Calculated properties

When the surface reaction SiH4_ads → SiH3_ads + H_ads on Mo(110) with 10.7 × 10¹⁴ cm⁻² of preadsorbed O (1.12 nm² of surface per periodic cell) is calculated with harmonic transition-state theory on optB88-vdW//rev-vdW-DF2 (remark: the same calculation in rev-vdW-DF2 missed its lab check on clean surfaces' barriers; an adsorbed state may be short-lived; it may split as it lands; the layer has a lower arrangement that the search missed), the log10 k_fwd (s⁻¹) at 200 °C is 7.0, the log10 k_fwd (s⁻¹) at 300 °C is 7.9 and the log10 k_fwd (s⁻¹) at 400 °C is 8.6. We ran r2SCAN on an O atom (bonded to 2 In and 1 Ga; 2.47 Å from the defect) at interstitial H (charge -1; as H on metal; nearest metals Ga at 1.8 Å, In at 2.0 Å, In at 2.7 Å, In at 3.1 Å and In at 3.4 Å) in amorphous In-Ga oxide (In:Ga = 1:1) (remark: not checked against measurements; a learned potential made the glass; usually not the lowest form at this charge; includes a lasting rearrangement of the glass; without the cell's charged background, about 0.2 eV higher per unit of positive charge; with the core hole its sign may differ) and found that its O 1s XPS binding energy shift (initial-state approximation) referenced to the mean of all O sites in the defect-free film is -0.36 eV and its ΔEB(O 1s, initial state) with respect to the same site in the defect-free cell is -0.03 eV.